compound & space group & theory & result \\
\hline
KFePdO4 & P2/m & r2SCAN+U & average volume per atom 14.2 Å3/atom \\
fcc Rb & - & r²SCAN & elastic constant C$_{11}$ 2.9 GPa; elastic constant C$_{12}$ 2.5 GPa; elastic constant C$_{44}$ 1.9 GPa \\
AgUSe$_3$ & #148 & r2SCAN+rVV10 shifted to the HSE06 gap & long-wavelength limit of the optical refractive index n$_∞$ 3.17; high-frequency relative permittivity 10.0; real part of the complex refractive index at 589 nm 3.56; long-wavelength Δn 0.152; birefringence at 589 nm 0.302; direct absorption onset at α = 1 μm⁻¹ 1.62 eV \\
CsPuH$_2$F$_6$ & #15 & r²SCAN & magnetic moment per atom 0.00 μ_B/atom \\
K$_2$TmPuO$_6$ & #225 & r2SCAN shifted to the HSE06 gap & direct absorption onset at α = 10 μm⁻¹ 3.16 eV; α$_{direct}$ at λ = 589 nm 0.00 per μm; ideal solar cell efficiency for a 0.5 μm thick absorber with direct absorption only 3.1 % \\
SrLaAgTe$_3$ & #11 & r2SCAN+rVV10 & energy above hull (E$_{hull}$) 26 meV/atom; atomization energy per atom 4.28 eV per atom; volumetric mass density 5.89 g cm⁻³; formation enthalpy with spin-orbit coupling -1.468 eV per atom \\
HfZr$_3$S$_6$ & #12 & r²SCAN & elastic constant C$_{46}$ 17.6 GPa \\
Sc$_3$Rh$_2$PdGa$_3$ & #189 & r²SCAN & principal component of the electric field gradient at the palladium site 5.11 ×10²¹ V/m²; palladium electric field gradient (EFG) asymmetry parameter 0.00; absolute value of eQV_zz/h at the palladium nucleus 81.5 MHz; position of the highest-frequency peak in the palladium NQR spectrum 24.5 MHz; principal component of the electric field gradient at the gallium site 4.04 ×10²¹ V/m²; gallium electric field gradient (EFG) asymmetry parameter 0.34 \\
Sc$_6$RhAl$_2$ & #189 & r²SCAN & product of resistivity and electron mean free path along the least favourable axis 42.4 ×10⁻¹⁶ Ω m²; current spin polarisation P 15 % \\
Rb$_2$CaHgBr$_6$ & #14 & r2SCAN+rVV10 & average QTAIM charge of Rb 0.86 e; average QTAIM charge of Ca 1.55 e; average QTAIM charge of Hg 0.82 e; average QTAIM charge of Br -0.68 e \\
CsGeVCl$_6$ & #149 & r2SCAN+U+rVV10 & principal component of the electric field gradient at the cesium site -7.74 ×10²¹ V/m²; cesium electric field gradient (EFG) asymmetry parameter 0.00; absolute value of eQV_zz/h at the cesium nucleus 0.642 MHz; position of the highest-frequency peak in the cesium NQR spectrum 0.138 MHz; principal component of the electric field gradient at the germanium site 1.00 ×10²¹ V/m²; germanium electric field gradient (EFG) asymmetry parameter 0.00 \\
K$_2$Ac$_2$IrO$_7$ & #167 & r2SCAN shifted to the HSE06 gap & long-wavelength limit of the optical refractive index n$_∞$ 2.22; high-frequency relative permittivity 4.94; real part of the complex refractive index at 589 nm 2.74; long-wavelength Δn 0.136; birefringence at 589 nm 0.621; direct absorption onset at α = 1 μm⁻¹ 2.06 eV \\
Mg$_6$NiSn & #101 & r²SCAN & product of resistivity and electron mean free path along the least favourable axis 37.5 ×10⁻¹⁶ Ω m² \\
Cu$_3$MgTe$_4$ & #215 & r²SCAN & 400–700 nm absorption cross section per volume of a sphere in water in the small-particle limit 31 μm²/μm³; 700–1350 nm absorption cross section per volume of a sphere in water in the small-particle limit 12 μm²/μm³ \\
CaPt$_2$In$_7$ & #139 & r²SCAN & real permittivity ε′ at 633 nm -10; imaginary part of the dielectric function at 633 nm 18 \\
Ca$_2$Ni$_3$PdAs$_4$ & #115 & r²SCAN & plasma energy 3.82 eV; rms band velocity at the Fermi level 4.28 ×10⁵ m/s; resistivity–mean free path product (ρλ) 16.1 ×10⁻¹⁶ Ω m²; ħω_p,min 3.33 eV; highest plasma frequency ω$_p$ in any direction 4.04 eV; ρλ product along the best axis 14.5 ×10⁻¹⁶ Ω m² \\
KHgCoCl5 & C2/c & r2SCAN+U+rVV10 & energy above hull (E$_{hull}$) 41 meV/atom; volumetric mass density 3.70 g cm⁻³; formation enthalpy with spin-orbit coupling -1.221 eV per atom \\
CsRb(SeH)$_2$ & #6 & r2SCAN+rVV10 & absolute value of eQV_zz/h at the rubidium nucleus 4.59 MHz; position of the highest-frequency peak in the rubidium NQR spectrum 2.30 MHz \\
Mg$_6$Ni$_2$Sn & #71 & r²SCAN & unscreened free-carrier plasma energy ħω_p 3.83 eV; minimum unscreened plasma energy over polarizations 3.56 eV; position of the lowest plasmon resonance 12.09 eV; −ε$_1$/ε$_2$ at 633 nm 0.40; percentage of solar radiation absorbed by an opaque slab 32 %; luminous transmittance of a 10 nm thick film 20 % \\
Ca$_2$AuZn$_7$ & #115 & r²SCAN & unscreened free-carrier plasma energy ħω_p 6.25 eV; minimum unscreened plasma energy over polarizations 5.00 eV; position of the lowest plasmon resonance 10.70 eV; −ε$_1$/ε$_2$ at 633 nm 1.9; percentage of solar radiation absorbed by an opaque slab 20 %; luminous transmittance of a 10 nm thick film 37 % \\
Y$_4$BiSeS$_2$ & #10 & r²SCAN & shortest Y–S distance 2.74 Å; shortest Y–Se distance 2.98 Å; shortest Y–Bi distance 3.05 Å \\
ZrV3S6 & P6322 & r²SCAN & E$_{form}$ -1.28 eV per atom \\
Ba$_3$TeO$_6$ & #148 & r²SCAN & dE_g/dP 67.9 meV/GPa; theoretical dE_g/d ln V -5.63 eV; theoretical direct-gap volume deformation potential a$_V$ -6.07 eV; bulk modulus 83.0 GPa \\
Ti$_2$TaPd & #123 & r²SCAN & elastic constant C$_{11}$ 191 GPa; elastic constant C$_{12}$ 177 GPa; elastic constant C$_{13}$ 133 GPa; elastic constant C$_{33}$ 198 GPa; elastic constant C$_{44}$ 79.2 GPa; elastic constant C$_{66}$ 75.6 GPa \\